Simulation summary

DD-PBE0 on HSE06 geometries gives the (Hᵢ + N_{O}) complex in ferroelectric orthorhombic HfO₂ (charge -1, spin 1/2, on the O site with 3 Hf at a mean 2.10 Å, about C1 symmetry, nucleus: Hf with 7 O at 2.06 to 2.22 Å, 3.54 Å from the atom with the most spin) (remark: this charge is never the stable one; the electron may be partly the host's own) a net spin on the atom (in its Voronoi cell) of 0.022 electrons.